Computed values

[r²SCAN+rVV10] CsPb2ScO6 (space group C2/m, monoclinic): magnetization M = 0.00 Bohr magnetons per atom
[r²SCAN+rVV10] RbClF4 (space group P4/mmm): ΔE_f = -1.56 eV atom⁻¹